DFT results

- HgBaGeSe4 in Ama2, #40: HSE06 hybrid DFT calculated energy gap 2.12 eV [experiment: band gap 2.49 eV (orthorhombic)]
- CuSi2AsP2 in Cc, #9: HSE06 hybrid DFT calculated energy gap 1.00 eV
- PtPdLi2 in R3m, #160: r2SCAN meta-GGA calculated energy gap 0.00 eV
- Au3Cs in P6/mmm, #191: r2SCAN meta-GGA calculated energy gap 0.00 eV
- KMgP in P4/nmm: r2SCAN meta-GGA calculated energy gap 2.30 eV
- PdK2H8F12 in P-1, #2: r2SCAN+rVV10 calculated energy gap 2.36 eV
- AlGaAu in P4/nmm, #129: r2SCAN meta-GGA calculated energy gap 0.00 eV
- LiSc2Os in Fm-3m: r2SCAN meta-GGA calculated energy gap 0.00 eV
- NbTa2 in I4/mmm, #139: r2SCAN meta-GGA calculated energy gap 0.00 eV
- Ta2SrBaO7 in Immm, #71: G0W0 with spin-orbit coupling calculated energy gap 4.20 eV
- USb2O6 in C2/m, #12: HSE06 hybrid DFT calculated energy gap 2.60 eV
- SrSbBr2F5 in P-1, #2: HSE06 hybrid DFT calculated energy gap 2.47 eV
- NaPt in P63/mmc: r2SCAN+rVV10 calculated energy gap 0.00 eV
- ThPN3 in Pm-3m, #221: HSE06 hybrid DFT calculated energy gap 0.00 eV
- AuBr in P42/ncm: HSE06 with spin-orbit coupling calculated energy gap 2.33 eV
- HfThN2F2 in P2_1, #4: HSE06 hybrid DFT calculated energy gap 3.84 eV
- InTlSiF6 in P3m1, #156: HSE06 hybrid DFT calculated energy gap 4.99 eV
- V2CsSbO8 in P2_1/c, #14: HSE06 hybrid DFT calculated energy gap 4.45 eV
- K2TiO3 in Pna21: r2SCAN+rVV10 calculated energy gap 4.61 eV
- HfPtSe2S2 in R-3m, #166: HSE06 hybrid DFT calculated energy gap 1.12 eV
- Cr2BaO7 in C2/c, #15: r2SCAN meta-GGA calculated energy gap 2.93 eV
- Ta2N3 in C2/m: r2SCAN meta-GGA calculated energy gap 0.00 eV
- Ba2NaH2I3 in I4/mmm, #139: HSE06 hybrid DFT calculated energy gap 3.80 eV
- PSeBr in P21/c: HSE06 hybrid DFT calculated energy gap 2.65 eV